Computed values

compound, symmetry, theory, remark, heat of formation [eV atom⁻¹]
IrRu2Hf3, P4/mmm, r²SCAN, -, -0.89
NbRb2SeBr3F2, Fmm2, mBEEF, -, -2.05
MgAgAsO4, Cmcm, vdW-DF-cx, -, -1.56
Ti6TeSe3, Amm2, r2SCAN+D3(BJ), -, -0.96
Hg4MgSe2Te3, I-4m2, WC, -, -0.38
PdO2, Pa-3, SevenNet-l3i5 (machine-learned potential), -, 0.14
SrMgS2O8, R-3, LDA, doubtful: it includes the strain energy of another functional's geometry, -2.46
BeHg4Te5, I-4, r2SCAN+SOC, -, -0.26
Bi2MgO6, P-31m, r²SCAN, -, -1.31
Ga2Zn2S5, P-3m1, r2SCAN+rVV10, doubtful: it includes the strain energy of another functional's geometry, -0.83
Zr4S5Se3, Pm, LDA, doubtful: it includes the strain energy of another functional's geometry, -1.54
Al3InP3As, Pmm2, SCAN, doubtful: it includes the strain energy of another functional's geometry, -0.60
WCaSe2O2, I41, r²SCAN, -, -1.64
Ga2Zr, P6/mmm, rSCAN, -, -0.58
CaAsH, P21/m, PET-OMat-S (machine-learned potential), -, -0.68
ZnCd2CaTe4, I-4, LDA, -, -0.58